First-principles data

[rev-vdW-DF2] the reaction NH3* + Cl* → NH2* + HCl* on Ru/Si-terminated CsCl-type RuSi(110) (remark: not checked against measurements): reaction energy (each species adsorbed separately) = 1.20 eV
[RPA+rSE@PBEsol//r2SCAN+rVV10] NH3 adsorbed on bare MgO(100), coverage 0.71 per nm², intact: adsorption energy (negative if bound) = -0.64 eV
[RPBE ΔSCF on r2SCAN+rVV10 geometries] O(2×2)/Ru(0001) surface with hcp-site O at 1/4 ML coverage, surface Ru atom (bonded to H and 9 Ru, and to Si of the adsorbate; 1.1 Å below the adsorbate-free surface's top heavy atom) beside reacted SiHCl3 (split into Cl2Si (on O and Ru), H (on Ru) and Cl (on Ru)), coverage 0.99 per nm² (remark: its lab check passed, but had no case like this; other products may be lower): core-level Ru 3d5/2 binding energy (from the Fermi level, calibrated to one measured line) = 279.76 eV, core-level Ru 3d5/2 binding-energy shift (relative to the substrate's own line) = -0.24 eV
[rev-vdW-DF2 on r2SCAN+rVV10 geometries] amorphous SiO2 (densified), one Kr atom, at one cell's bottleneck, in a ring of 8 Si and 8 O atoms, centred 1.84 Å from the nearest atom of the undisturbed glass, closest contact Kr to O 2.57 Å (remark: not checked against measurements; the glass is a bond-switching model): barrier to permeation (highest point of the easiest path through the glass, relative to the free gas) = 2.24 eV, barrier to diffusion (highest point of the easiest path through the glass, relative to the lowest site) = 2.34 eV